We ran r2SCAN+rVV10 on TmRbS$_{2}$ (R$\bar{3}$m, no. 166) and found that its ΔE$_{f}$ is -2.18 eV per atom.

When KRbCs$_{4}$As$_{2}$ (P$\bar{6}$m2, no. 187) is calculated with r2SCAN+rVV10, the ΔE$_{f}$ is -0.47 eV per atom.

When La2Ir4Ge3As (P-4m2) is calculated with r2SCAN, the ΔE$_{f}$ is -0.89 eV per atom.

We ran r2SCAN on AlInAg$_{2}$Y$_{4}$ (R$\bar{3}$m, no. 166) and found that its ΔE$_{f}$ is -0.44 eV per atom.